Relaxed structures from a DFT study of Pd on W's site at the 1/2⟨111⟩ edge dislocation in W (Im-3m)

They can include metastable forms and reference structures, such as a clean host or a free molecule. Learned potentials proposed many of the starting structures, and made any amorphous part.

The defect in the dipole's cell (PdW608), relaxed in PBEsol with the first 428 atoms held:
609
Lattice="39.8148 0 0 0.4843 31.2347 -2.5757 0 0 7.7272" pbc="T T T"
W 0.711 15.689 -1.291
W 3.355 15.82 -1.294
W 6.01 15.929 -1.294
W 14.012 15.882 -1.284
W 8.679 15.984 -1.291
W 11.351 15.967 -1.287
W 27.293 19.743 -1.307
W 29.903 19.706 -1.28
W 32.508 19.807 -1.268
W 24.691 19.888 -1.308
W 22.074 20.048 -1.298
W 35.114 19.969 -1.275
W 37.748 20.111 -1.284
W 0.592 20.234 -1.29
W 19.429 20.182 -1.291
W 3.272 20.339 -1.292
W 16.762 20.297 -1.286
W 5.967 20.417 -1.292
W 11.377 20.444 -1.288
W 14.076 20.389 -1.286
W 8.672 20.455 -1.29
W 28.317 24.322 -1.302
W 25.301 24.433 -1.316
W 34.634 24.493 -1.264
W 22.467 24.559 -1.307
W 37.432 24.606 -1.277
W 0.388 24.712 -1.285
W 19.688 24.675 -1.297
W 3.152 24.807 -1.289
W 16.925 24.777 -1.291
W 5.909 24.88 -1.291
W 8.663 24.918 -1.29
W 11.415 24.911 -1.289
W 14.168 24.861 -1.289
W 28.538 28.661 -1.29
W 31.413 28.692 -1.287
W 25.661 28.755 -1.287
W 34.294 28.822 -1.287
W 22.781 28.905 -1.29
W 19.92 29.047 -1.291
W 37.164 28.962 -1.287
W 40.011 29.091 -1.287
W 3.028 29.21 -1.289
W 17.08 29.177 -1.29
W 5.849 29.31 -1.29
W 14.257 29.289 -1.29
W 8.653 29.368 -1.291
W 11.45 29.361 -1.29
W 31.744 24.36 -1.244
W 5.374 9.097 -0.057
W 7.901 9.272 -0.063
W 26.541 22.045 -0.076
W 0.574 0.068 -0.001
W 17.627 0.074 -0.002
W 3.426 0.197 -0.001
W 14.772 0.211 -0.003
W 6.273 0.311 -0.003
W 11.928 0.324 0
W 9.102 0.365 -0.002
W 34.573 4.195 0
W 37.372 4.295 -0.003
W 0.37 4.408 -0.006
W 3.21 4.536 -0.01
W 6.105 4.687 -0.01
W 12.079 4.715 -0.001
W 9.093 4.819 0
W 37.193 8.722 -0.002
W 39.901 8.827 -0.008
W 2.76 8.949 -0.023
W 10.375 9.293 0.041
W 37.052 13.234 0.002
W 39.701 13.363 0
W 2.523 13.502 -0.004
W 5.157 13.643 -0.005
W 7.801 13.742 -0.004
W 13.098 13.666 0.002
W 10.452 13.753 0
W 31.679 17.526 0.002
W 34.318 17.644 0.003
W 36.952 17.787 0.001
W 18.472 17.949 0.001
W 39.592 17.923 -0.003
W 2.43 18.047 -0.005
W 5.097 18.148 -0.005
W 15.82 18.071 0.002
W 7.779 18.21 -0.003
W 10.468 18.217 0
W 13.151 18.166 0.002
W 29.042 21.943 -0.008
W 23.981 22.227 -0.038
W 34.084 22.199 0.041
W 36.724 22.337 0.015
W 21.334 22.366 -0.014
W 18.644 22.481 -0.005
W 39.41 22.452 0.003
W 2.308 22.552 -0.002
W 5.031 22.632 -0.004
W 15.933 22.578 -0.001
W 7.758 22.681 -0.003
W 10.486 22.687 -0.001
W 13.212 22.651 0
W 27.516 26.477 0.012
W 30.499 26.459 -0.01
W 24.566 26.638 -0.007
W 33.462 26.607 0.008
W 21.699 26.785 -0.009
W 36.336 26.751 0.008
W 18.875 26.91 -0.005
W 39.164 26.873 0.003
W 2.158 26.983 0
W 16.072 27.02 -0.002
W 4.952 27.076 -0.002
W 7.733 27.134 -0.003
W 10.508 27.145 -0.002
W 13.285 27.104 -0.001
W 33.269 30.965 0
W 36.119 31.087 -0.002
W 38.972 31.217 -0.001
W 12.895 9.13 0.063
W 31.534 22.019 0.076
W 7.845 6.914 1.249
W 33.685 1.962 1.288
W 36.509 2.071 1.286
W 39.346 2.193 1.285
W 2.385 2.325 1.284
W 13.895 2.44 1.286
W 5.261 2.468 1.286
W 8.141 2.579 1.282
W 11.014 2.568 1.288
W 36.365 6.465 1.286
W 39.13 6.564 1.281
W 2.091 6.674 1.271
W 4.908 6.789 1.259
W 11.331 6.902 1.325
W 36.219 10.936 1.29
W 38.894 11.047 1.287
W 1.731 11.175 1.279
W 4.355 11.326 1.27
W 6.958 11.479 1.267
W 9.565 11.543 1.288
W 12.173 11.461 1.306
W 33.473 15.345 1.292
W 36.124 15.464 1.291
W 38.766 15.598 1.287
W 1.592 15.734 1.284
W 14.896 15.844 1.292
W 4.239 15.86 1.281
W 12.24 15.945 1.29
W 6.899 15.955 1.283
W 9.57 15.986 1.287
W 28.16 19.714 1.275
W 30.771 19.728 1.302
W 25.556 19.831 1.266
W 33.374 19.86 1.307
W 22.949 19.998 1.275
W 35.988 20.02 1.298
W 20.313 20.139 1.283
W 38.631 20.154 1.289
W 1.483 20.271 1.284
W 17.653 20.261 1.288
W 4.169 20.369 1.283
W 6.868 20.435 1.285
W 12.278 20.431 1.289
W 14.973 20.361 1.29
W 9.574 20.457 1.287
W 29.625 24.324 1.299
W 26.275 24.381 1.25
W 32.724 24.407 1.321
W 23.402 24.52 1.266
W 35.573 24.531 1.308
W 20.612 24.637 1.277
W 38.357 24.643 1.295
W 1.309 24.746 1.289
W 17.845 24.745 1.283
W 4.072 24.835 1.286
W 15.086 24.836 1.286
W 6.828 24.898 1.285
W 9.58 24.921 1.286
W 12.332 24.899 1.287
W 26.622 28.713 1.289
W 29.496 28.659 1.29
W 32.372 28.73 1.287
W 23.739 28.855 1.287
W 35.253 28.87 1.289
W 20.871 29.001 1.285
W 38.115 29.006 1.289
W 1.141 29.131 1.288
W 18.025 29.135 1.285
W 3.97 29.246 1.286
W 6.786 29.336 1.285
W 12.383 29.343 1.285
W 15.196 29.255 1.286
W 9.586 29.374 1.285
W 3.644 8.994 2.544
W 6.228 9.16 2.504
W 8.746 9.3 2.54
W 27.375 21.99 2.507
W 24.843 22.174 2.525
W 1.525 0.112 2.575
W 4.377 0.238 2.574
W 15.724 0.166 2.573
W 7.218 0.338 2.571
W 12.874 0.291 2.574
W 10.042 0.362 2.574
W 35.505 4.226 2.575
W 38.308 4.331 2.572
W 1.313 4.449 2.568
W 4.167 4.583 2.566
W 7.089 4.737 2.574
W 13.058 4.661 2.581
W 10.076 4.81 2.566
W 38.098 8.755 2.572
W 0.982 8.865 2.564
W 11.222 9.255 2.642
W 35.28 13.158 2.579
W 37.936 13.276 2.577
W 0.766 13.408 2.574
W 3.401 13.55 2.571
W 13.976 13.623 2.578
W 6.037 13.683 2.571
W 11.336 13.732 2.577
W 8.685 13.758 2.573
W 32.56 17.559 2.578
W 35.196 17.692 2.578
W 37.831 17.834 2.575
W 0.66 17.966 2.572
W 16.705 18.033 2.577
W 3.317 18.084 2.57
W 14.043 18.138 2.578
W 5.99 18.174 2.571
W 8.675 18.219 2.573
W 11.364 18.205 2.576
W 29.852 21.943 2.608
W 32.369 22.081 2.645
W 34.953 22.248 2.605
W 22.222 22.323 2.556
W 19.544 22.444 2.569
W 37.614 22.377 2.585
W 0.498 22.487 2.577
W 16.838 22.548 2.574
W 3.215 22.581 2.572
W 14.12 22.63 2.576
W 5.939 22.653 2.572
W 8.667 22.688 2.573
W 11.395 22.68 2.575
W 28.518 26.434 2.583
W 31.505 26.505 2.575
W 25.536 26.583 2.568
W 22.649 26.739 2.566
W 34.427 26.659 2.583
W 37.282 26.793 2.581
W 19.814 26.871 2.57
W 40.102 26.911 2.577
W 3.09 27.016 2.574
W 17.005 26.986 2.572
W 5.88 27.1 2.573
W 8.658 27.144 2.573
W 11.433 27.137 2.574
W 14.212 27.08 2.574
W 31.377 30.904 2.578
W 34.218 31.004 2.575
W 37.07 31.13 2.574
W 3.022 6.712 3.841
W 5.87 6.835 3.829
W 5.223 11.382 3.842
W 7.826 11.514 3.846
W 26.424 19.783 3.842
W 23.821 19.945 3.847
W 27.263 24.342 3.824
W 24.346 24.479 3.839
W 21.538 24.598 3.849
W 34.625 1.996 3.863
W 37.454 2.111 3.861
W 0.48 2.236 3.86
W 3.342 2.372 3.86
W 14.856 2.39 3.862
W 6.223 2.512 3.862
W 11.973 2.532 3.86
W 9.099 2.584 3.859
W 37.286 6.497 3.86
W 0.238 6.599 3.854
W 8.96 6.919 3.85
W 12.319 6.864 3.899
W 37.113 10.971 3.865
W 39.78 11.088 3.86
W 2.609 11.222 3.852
W 13.041 11.413 3.883
W 10.437 11.53 3.874
W 34.358 15.382 3.868
W 37.005 15.508 3.865
W 39.646 15.643 3.862
W 2.473 15.778 3.858
W 15.778 15.802 3.867
W 5.124 15.897 3.857
W 13.127 15.916 3.867
W 7.788 15.974 3.86
W 10.46 15.981 3.864
W 29.031 19.7 3.86
W 31.639 19.763 3.882
W 34.242 19.916 3.879
W 21.195 20.095 3.856
W 36.866 20.067 3.87
W 18.542 20.222 3.863
W 39.518 20.195 3.863
W 2.377 20.306 3.859
W 15.868 20.331 3.865
W 5.068 20.395 3.859
W 7.77 20.447 3.861
W 13.178 20.412 3.865
W 10.476 20.453 3.863
W 30.748 24.329 3.899
W 33.686 24.453 3.89
W 36.505 24.568 3.879
W 18.767 24.71 3.857
W 39.28 24.678 3.868
W 2.231 24.778 3.863
W 16.005 24.808 3.861
W 4.99 24.859 3.861
W 7.746 24.911 3.861
W 10.498 24.919 3.862
W 13.25 24.882 3.862
W 27.58 28.676 3.862
W 30.454 28.664 3.868
W 24.7 28.804 3.863
W 33.333 28.774 3.864
W 36.209 28.917 3.865
W 21.824 28.954 3.861
W 39.063 29.049 3.864
W 18.971 29.092 3.86
W 2.086 29.171 3.863
W 16.137 29.217 3.861
W 4.91 29.28 3.861
W 13.319 29.319 3.861
W 7.72 29.356 3.861
W 10.518 29.371 3.861
W 16.676 0.12 5.149
W 5.325 0.277 5.149
W 13.822 0.253 5.149
W 8.161 0.356 5.148
W 36.438 4.259 5.149
W 39.246 4.369 5.146
W 2.259 4.491 5.142
W 5.133 4.634 5.141
W 11.078 4.768 5.137
W 39.001 8.79 5.146
W 1.873 8.905 5.135
W 4.513 9.043 5.108
W 7.064 9.223 5.073
W 1.645 13.455 5.149
W 4.278 13.598 5.146
W 6.918 13.717 5.147
W 38.711 17.879 5.149
W 1.544 18.008 5.147
W 4.206 18.118 5.146
W 6.884 18.195 5.147
W 28.222 21.951 5.107
W 25.703 22.115 5.086
W 23.107 22.277 5.124
W 20.442 22.406 5.141
W 17.742 22.515 5.148
W 4.122 22.608 5.147
W 6.848 22.669 5.148
W 29.501 26.424 5.149
W 23.604 26.691 5.143
W 20.755 26.829 5.144
W 17.939 26.949 5.147
W 6.806 27.119 5.148
W 9.583 27.148 5.149
W 15.141 27.052 5.149
W 39.438 0.025 5.15
W 2.475 0.155 5.151
W 10.984 0.347 5.151
W 14.028 4.606 5.156
W 8.095 4.783 5.159
W 36.287 8.69 5.151
W 12.057 9.2 5.225
W 9.556 9.3 5.156
W 36.167 13.195 5.154
W 38.819 13.319 5.152
W 12.218 13.703 5.154
W 9.568 13.762 5.15
W 33.439 17.599 5.154
W 36.074 17.739 5.153
W 17.589 17.992 5.153
W 14.932 18.106 5.154
W 9.572 18.221 5.15
W 12.259 18.189 5.153
W 30.696 21.97 5.212
W 33.223 22.145 5.207
W 35.836 22.293 5.172
W 38.511 22.415 5.157
W 1.403 22.52 5.151
W 15.027 22.606 5.151
W 9.577 22.69 5.15
W 12.304 22.668 5.151
W 26.515 26.529 5.15
W 32.489 26.555 5.159
W 35.384 26.706 5.16
W 38.225 26.834 5.155
W 1.223 26.947 5.152
W 4.022 27.047 5.15
W 12.358 27.123 5.15
W 32.322 30.931 5.152
W 35.168 31.045 5.15
W 38.021 31.173 5.15
W 35.567 2.032 6.438
W 38.399 2.151 6.436
W 1.431 2.28 6.436
W 4.301 2.42 6.437
W 12.933 2.49 6.436
W 7.182 2.55 6.436
W 10.057 2.582 6.439
W 35.444 6.435 6.438
W 38.208 6.53 6.435
W 1.163 6.636 6.426
W 3.961 6.749 6.413
W 6.849 6.882 6.393
W 35.324 10.903 6.442
W 38.005 11.008 6.439
W 0.849 11.131 6.433
W 3.483 11.273 6.424
W 6.089 11.435 6.417
W 8.694 11.537 6.429
W 35.241 15.422 6.443
W 37.886 15.553 6.44
W 13.293 6.811 6.466
W 10.273 6.922 6.451
W 11.304 11.501 6.455
W 19.298 15.622 -1.288
W 16.659 15.758 -1.285
W 26.242 4.113 -0.004
W 29.012 4.096 0.002
W 31.789 4.123 0.002
W 23.453 4.192 -0.001
W 20.664 4.302 0.007
W 17.841 4.415 0.004
W 14.992 4.553 0.006
W 23.559 8.64 -0.028
W 26.274 8.575 0.044
W 29.018 8.552 0
W 31.748 8.574 0.004
W 34.472 8.634 0.002
W 20.861 8.728 -0.01
W 18.158 8.838 0.007
W 15.49 8.967 0.025
W 29.022 13.02 0.001
W 31.712 13.047 0.003
W 23.663 13.137 -0.006
W 26.339 13.062 -0.008
W 34.39 13.124 0.003
W 21.011 13.246 0.001
W 18.365 13.384 -0.003
W 15.732 13.527 0.002
W 26.379 17.54 -0.004
W 29.028 17.48 -0.001
W 23.743 17.666 -0.005
W 21.111 17.813 -0.002
W 27.61 30.897 -0.001
W 30.435 30.886 0.002
W 24.773 30.99 0.001
W 21.92 31.124 0.001
W 25.276 1.927 1.29
W 28.079 1.871 1.289
W 30.875 1.887 1.288
W 22.458 2.027 1.29
W 19.624 2.154 1.288
W 16.771 2.291 1.288
W 25.355 6.335 1.273
W 28.099 6.324 1.292
W 30.849 6.333 1.29
W 33.606 6.383 1.289
W 19.83 6.532 1.291
W 22.616 6.461 1.304
W 17.058 6.645 1.299
W 14.25 6.765 1.31
W 28.118 10.789 1.289
W 30.823 10.795 1.29
W 33.529 10.848 1.291
W 22.744 10.889 1.295
W 25.426 10.856 1.269
W 20.055 11.024 1.285
W 17.402 11.149 1.292
W 14.777 11.299 1.301
W 25.468 15.326 1.283
W 28.135 15.262 1.285
W 30.807 15.268 1.289
W 22.818 15.442 1.283
W 20.178 15.575 1.285
W 17.539 15.713 1.29
W 18.58 0.028 2.575
W 27.164 4.105 2.579
W 29.937 4.099 2.578
W 32.715 4.143 2.577
W 24.385 4.163 2.577
W 21.591 4.258 2.575
W 18.783 4.374 2.579
W 15.947 4.505 2.583
Pd 24.484 8.613 2.582
W 27.235 8.559 2.582
W 29.937 8.555 2.581
W 32.656 8.59 2.579
W 21.729 8.695 2.569
W 35.38 8.661 2.578
W 19.045 8.8 2.576
W 16.375 8.921 2.593
W 13.754 9.07 2.624
W 27.231 13.037 2.576
W 29.919 13.022 2.577
W 24.552 13.106 2.571
W 32.605 13.068 2.578
W 21.89 13.213 2.57
W 19.244 13.339 2.573
W 16.609 13.478 2.577
W 27.26 17.51 2.573
W 29.912 17.484 2.576
W 24.62 17.621 2.571
W 21.989 17.764 2.573
W 19.353 17.905 2.576
W 28.553 30.881 2.577
W 25.72 30.954 2.576
W 22.871 31.077 2.578
W 20.016 31.217 2.575
W 26.296 10.784 3.847
W 26.213 1.9 3.865
W 29.01 1.87 3.866
W 31.809 1.907 3.864
W 23.4 1.991 3.865
W 20.57 2.109 3.865
W 17.725 2.244 3.865
W 29.016 6.32 3.866
W 31.769 6.345 3.867
W 23.502 6.381 3.883
W 26.244 6.368 3.853
W 34.523 6.407 3.864
W 20.752 6.5 3.864
W 17.987 6.608 3.872
W 15.192 6.724 3.884
W 29.02 10.787 3.865
W 31.728 10.808 3.867
W 23.613 10.907 3.872
W 34.425 10.874 3.867
W 20.944 10.984 3.859
W 18.286 11.103 3.865
W 15.648 11.246 3.874
W 26.356 15.298 3.859
W 29.026 15.255 3.863
W 31.697 15.287 3.866
W 23.701 15.399 3.858
W 21.057 15.532 3.861
W 18.419 15.667 3.864
W 28.082 4.104 5.149
W 22.683 8.665 5.108
W 28.121 13.018 5.146
W 25.444 13.075 5.148
W 20.125 13.293 5.148
W 28.144 17.49 5.149
W 25.498 17.577 5.147
W 22.865 17.717 5.148
W 26.667 30.919 5.15
W 25.314 4.139 5.154
W 30.862 4.108 5.155
W 22.521 4.218 5.158
W 33.643 4.166 5.153
W 19.722 4.335 5.154
W 16.897 4.459 5.157
W 25.395 8.59 5.182
W 28.104 8.555 5.164
W 30.836 8.562 5.154
W 33.565 8.611 5.155
W 19.955 8.763 5.155
W 17.263 8.878 5.162
W 14.617 9.017 5.188
W 30.815 13.032 5.155
W 33.498 13.094 5.155
W 22.773 13.182 5.152
W 17.486 13.431 5.151
W 14.855 13.576 5.154
W 30.796 17.499 5.153
W 20.232 17.858 5.15
W 29.493 30.878 5.153
W 23.824 31.034 5.153
W 20.968 31.17 5.152
W 27.146 1.882 6.441
W 29.942 1.875 6.439
W 32.746 1.932 6.44
W 24.339 1.955 6.44
W 21.514 2.067 6.441
W 18.676 2.198 6.442
W 15.814 2.339 6.439
W 27.183 6.332 6.44
W 29.932 6.325 6.442
W 24.429 6.382 6.442
W 32.685 6.363 6.442
W 21.671 6.468 6.443
W 18.909 6.569 6.445
W 27.218 10.798 6.437
W 29.922 10.787 6.442
W 32.627 10.825 6.443
W 21.834 10.948 6.436
W 24.519 10.855 6.435
W 19.169 11.061 6.439
W 16.525 11.195 6.446
W 27.245 15.276 6.436
W 29.916 15.257 6.439
W 32.585 15.313 6.443
W 24.584 15.364 6.434
W 21.937 15.485 6.435
W 16.13 6.686 6.455
W 13.907 11.357 6.457
